Computed values

[r²SCAN+rVV10] LaBiS3 [P21/m]: electron effective mass for density of states calculations = 1.3 m0, conduction band effective density of states Nc at 300 K = 3.8e+19 cm^-3, energy offset of the second conduction band from the first = 0.03 eV, mh* = 3.9 m0, mh* (DOS) = 2.7 m0, effective valence band density of states (300 K) = 1.1e+20 cm^-3
[r²SCAN+rVV10] orthorhombic AuFrPo [Pmma]: electron effective mass for density of states calculations = 0.46 m0, conduction band effective density of states Nc at 300 K = 7.9e+18 cm^-3, energy offset of the second conduction band from the first = 0.43 eV, mh* = 0.65 m0, mh* (DOS) = 0.62 m0, effective valence band density of states (300 K) = 1.2e+19 cm^-3
[r2SCAN meta-GGA] Ca2LuRuO6 [C2/m]: electron effective mass for density of states calculations = 2.0 m0, conduction band effective density of states Nc at 300 K = 7.3e+19 cm^-3, E(next same-spin CB) − E(lowest CB) = 0.31 eV, mh* = 4.4 m0, mh* (DOS) = 5.8 m0, effective valence band density of states (300 K) = 3.5e+20 cm^-3
[r2SCAN meta-GGA] Sr2Am(PO4)2 [R-3m]: electron effective mass for density of states calculations = 0.28 m0, conduction band effective density of states Nc at 300 K = 3.7e+18 cm^-3, E(next same-spin CB) − E(lowest CB) = 0.95 eV, ΔE from CBM to opposite-spin CBM = 0.44 eV, mh* = 33 m0, mh* (DOS) = 22 m0
[r²SCAN+U] monoclinic NbFeBa4O8 [P21/c]: electron effective mass for density of states calculations = 3.7 m0, conduction band effective density of states Nc at 300 K = 1.8e+20 cm^-3, E(next same-spin CB) − E(lowest CB) = 0.02 eV, ΔE from CBM to opposite-spin CBM = 0.07 eV, mh* = 13 m0, mh* (DOS) = 9.3 m0
[r²SCAN+rVV10] Ca3Cu2O4I2 [I4/mmm]: electron effective mass for density of states calculations = 2.9 m0, conduction band effective density of states Nc at 300 K = 1.3e+20 cm^-3, E(next same-spin CB) − E(lowest CB) = 0.00 eV, mh* = 0.53 m0, mh* (DOS) = 2.8 m0, effective valence band density of states (300 K) = 1.2e+20 cm^-3
[r2SCAN meta-GGA] rhombohedral Ag3YF6 [R-3c]: electron effective mass for density of states calculations = 0.71 m0, conduction band effective density of states Nc at 300 K = 1.5e+19 cm^-3, energy offset of the second conduction band from the first = 2.18 eV, mh* = 6.2 m0, mh* (DOS) = 18 m0, effective valence band density of states (300 K) = 1.9e+21 cm^-3
[r²SCAN+rVV10] Ba2SrCaSe4 [P2/m]: electron effective mass for density of states calculations = 0.65 m0, conduction band effective density of states Nc at 300 K = 1.3e+19 cm^-3, energy offset of the second conduction band from the first = 0.05 eV, mh* = 0.84 m0, mh* (DOS) = 1.0 m0, effective valence band density of states (300 K) = 2.5e+19 cm^-3
[r2SCAN meta-GGA] orthorhombic GdSeO3Br [Pnma]: electron effective mass for density of states calculations = 42 m0, conduction band effective density of states Nc at 300 K = 6.8e+21 cm^-3, E(next same-spin CB) − E(lowest CB) = 0.00 eV, mh* = 5.6 m0, mh* (DOS) = 10 m0, effective valence band density of states (300 K) = 8.1e+20 cm^-3
[r2SCAN meta-GGA] monoclinic AgTl2F8 [C2/m]: electron effective mass for density of states calculations = 2.0 m0, conduction band effective density of states Nc at 300 K = 7.1e+19 cm^-3, E(next same-spin CB) − E(lowest CB) = 0.75 eV, mh* = 3.4 m0, mh* (DOS) = 7.0 m0, effective valence band density of states (300 K) = 4.7e+20 cm^-3
[r²SCAN+rVV10] rhombohedral SnIn2BaBr6 [R3]: electron effective mass for density of states calculations = 1.3 m0, conduction band effective density of states Nc at 300 K = 3.8e+19 cm^-3, energy offset of the second conduction band from the first = 0.70 eV, mh* = 1.9 m0, mh* (DOS) = 2.0 m0, effective valence band density of states (300 K) = 7e+19 cm^-3
[r²SCAN+rVV10] triclinic C16H13N3O4S2 [P-1]: electron effective mass for density of states calculations = 12 m0, conduction band effective density of states Nc at 300 K = 1.1e+21 cm^-3, energy offset of the second conduction band from the first = 0.00 eV, mh* = 5.9 m0, mh* (DOS) = 6.6 m0, effective valence band density of states (300 K) = 4.2e+20 cm^-3
[r2SCAN meta-GGA] monoclinic IrRa3LiO6 [C2/c]: electron effective mass for density of states calculations = 7.4 m0, conduction band effective density of states Nc at 300 K = 5e+20 cm^-3, E(next same-spin CB) − E(lowest CB) = 0.01 eV, mh* = 18 m0, mh* (DOS) = 10 m0, effective valence band density of states (300 K) = 8.2e+20 cm^-3
[r2SCAN meta-GGA] tetragonal PbCs [I41/acd]: electron effective mass for density of states calculations = 0.41 m0, conduction band effective density of states Nc at 300 K = 6.5e+18 cm^-3, energy offset of the second conduction band from the first = 0.00 eV, mh* = 0.75 m0, mh* (DOS) = 0.67 m0, effective valence band density of states (300 K) = 1.4e+19 cm^-3
[r²SCAN+rVV10] triclinic CoPr6Br10 [P-1]: electron effective mass for density of states calculations = 9.2 m0, conduction band effective density of states Nc at 300 K = 7e+20 cm^-3, E(next same-spin CB) − E(lowest CB) = 0.17 eV, mh* = 4.1 m0, mh* (DOS) = 3.0 m0, effective valence band density of states (300 K) = 1.3e+20 cm^-3
[r2SCAN meta-GGA] Fr2Cu3ZrF12 [R-3m]: electron effective mass for density of states calculations = 3.9 m0, conduction band effective density of states Nc at 300 K = 1.9e+20 cm^-3, E(next same-spin CB) − E(lowest CB) = 0.75 eV, ΔE from CBM to opposite-spin CBM = 0.49 eV, mh* = 12 m0, mh* (DOS) = 7.5 m0
[r²SCAN+rVV10] monoclinic UGaCsS4 [P21/m]: electron effective mass for density of states calculations = 7.0 m0, conduction band effective density of states Nc at 300 K = 4.6e+20 cm^-3, E(next same-spin CB) − E(lowest CB) = 0.00 eV, mh* = 19 m0, mh* (DOS) = 14 m0, effective valence band density of states (300 K) = 1.4e+21 cm^-3
[r2SCAN meta-GGA] orthorhombic SbO5As [P212121]: electron effective mass for density of states calculations = 0.43 m0, conduction band effective density of states Nc at 300 K = 7e+18 cm^-3, energy offset of the second conduction band from the first = 1.71 eV, mh* = 7.5 m0, mh* (DOS) = 13 m0, effective valence band density of states (300 K) = 1.2e+21 cm^-3
[r²SCAN+rVV10] trigonal Ga2Mg2SeS4 [P-3m1]: electron effective mass for density of states calculations = 0.24 m0, conduction band effective density of states Nc at 300 K = 2.9e+18 cm^-3, energy offset of the second conduction band from the first = 0.29 eV, mh* = 1.2 m0, mh* (DOS) = 2.8 m0, effective valence band density of states (300 K) = 1.2e+20 cm^-3
[r2SCAN meta-GGA] Cs4RbF5 [I4/m]: electron effective mass for density of states calculations = 0.43 m0, conduction band effective density of states Nc at 300 K = 7.1e+18 cm^-3, energy offset of the second conduction band from the first = 1.06 eV, mh* = 2.4 m0, mh* (DOS) = 6.0 m0, effective valence band density of states (300 K) = 3.7e+20 cm^-3
[r²SCAN+U] orthorhombic Mn2ErO5 [Pbam]: electron effective mass for density of states calculations = 4.5 m0, conduction band effective density of states Nc at 300 K = 2.4e+20 cm^-3, E(next same-spin CB) − E(lowest CB) = 0.00 eV, mh* = 6.5 m0, mh* (DOS) = 6.8 m0, effective valence band density of states (300 K) = 4.5e+20 cm^-3
[r²SCAN+rVV10] monoclinic InBiCl4 [C2/c]: electron effective mass for density of states calculations = 1.2 m0, conduction band effective density of states Nc at 300 K = 3.5e+19 cm^-3, energy offset of the second conduction band from the first = 0.33 eV, mh* = 1.5 m0, mh* (DOS) = 1.7 m0, effective valence band density of states (300 K) = 5.7e+19 cm^-3
[r2SCAN meta-GGA] tetragonal inverse spinel zinc orthogermanate: electron effective mass for density of states calculations = 0.27 m0, conduction band effective density of states Nc at 300 K = 3.4e+18 cm^-3, energy offset of the second conduction band from the first = 2.72 eV, mh* = 2.2 m0, mh* (DOS) = 7.0 m0, effective valence band density of states (300 K) = 4.6e+20 cm^-3
[r2SCAN meta-GGA] Ag2Cr2O7 [C2/m]: electron effective mass for density of states calculations = 4.6 m0, conduction band effective density of states Nc at 300 K = 2.5e+20 cm^-3, energy offset of the second conduction band from the first = 0.16 eV, mh* = 1.9 m0, mh* (DOS) = 5.7 m0, effective valence band density of states (300 K) = 3.4e+20 cm^-3
[r²SCAN+rVV10] orthorhombic PuCuFrS3 [Cmcm]: electron effective mass for density of states calculations = 6.3 m0, conduction band effective density of states Nc at 300 K = 3.9e+20 cm^-3, E(next same-spin CB) − E(lowest CB) = 0.00 eV, ΔE from CBM to opposite-spin CBM = 1.32 eV, mh* = 2.4 m0, mh* (DOS) = 2.5 m0
[r2SCAN meta-GGA] monoclinic GaCuKF6 [P21/c]: electron effective mass for density of states calculations = 11 m0, conduction band effective density of states Nc at 300 K = 9.1e+20 cm^-3, E(next same-spin CB) − E(lowest CB) = 0.00 eV, mh* = 48 m0, mh* (DOS) = 17 m0, effective valence band density of states (300 K) = 1.8e+21 cm^-3
[r2SCAN meta-GGA] monoclinic AgZrO5As [C2/c]: electron effective mass for density of states calculations = 0.49 m0, conduction band effective density of states Nc at 300 K = 8.6e+18 cm^-3, energy offset of the second conduction band from the first = 0.89 eV, mh* = 9.8 m0, mh* (DOS) = 10 m0, effective valence band density of states (300 K) = 8e+20 cm^-3
[r2SCAN meta-GGA] monoclinic K3CrC6N6 [P21/c]: electron effective mass for density of states calculations = 1.9 m0, conduction band effective density of states Nc at 300 K = 6.7e+19 cm^-3, E(next same-spin CB) − E(lowest CB) = 0.00 eV, ΔE from CBM to opposite-spin CBM = 2.09 eV, mh* = 35 m0, mh* (DOS) = 14 m0
[r²SCAN+rVV10] monoclinic C3H16N2O8P2 [C2/c]: electron effective mass for density of states calculations = 0.79 m0, conduction band effective density of states Nc at 300 K = 1.8e+19 cm^-3, energy offset of the second conduction band from the first = 0.54 eV, mh* = 35 m0, mh* (DOS) = 21 m0, effective valence band density of states (300 K) = 2.5e+21 cm^-3
[r²SCAN+rVV10] monoclinic BiHoRb2Se4 [P2/m]: electron effective mass for density of states calculations = 0.48 m0, conduction band effective density of states Nc at 300 K = 8.3e+18 cm^-3, energy offset of the second conduction band from the first = 0.64 eV, mh* = 0.89 m0, mh* (DOS) = 1.8 m0, effective valence band density of states (300 K) = 6.3e+19 cm^-3
[r²SCAN+rVV10] orthorhombic SrLiCs2Cl5 [Cmc21]: electron effective mass for density of states calculations = 0.53 m0, conduction band effective density of states Nc at 300 K = 9.5e+18 cm^-3, energy offset of the second conduction band from the first = 0.08 eV, mh* = 13 m0, mh* (DOS) = 10 m0, effective valence band density of states (300 K) = 8.4e+20 cm^-3
[r2SCAN meta-GGA] trigonal ZnCuCsF6 [P312]: electron effective mass for density of states calculations = 26 m0, conduction band effective density of states Nc at 300 K = 3.3e+21 cm^-3, E(next same-spin CB) − E(lowest CB) = 0.03 eV, mh* = 47 m0, mh* (DOS) = 24 m0, effective valence band density of states (300 K) = 3e+21 cm^-3